DFT results

Formula  Symmetry  Theory  Electron effective mass along a [m₀]
AgCd2P2O8  #2  r2SCAN  5.4